With r²SCAN+rVV10, we obtain for Cs$_2$RbInO$_3$ (C2/m, no. 12) a m$_e$*[010] of 0.38 m0, an effective mass m$_n$* for electrons 5° away from [101] of 0.39 m0 and an effective mass m$_n$* for electrons 3° away from [10−1] of 0.55 m0.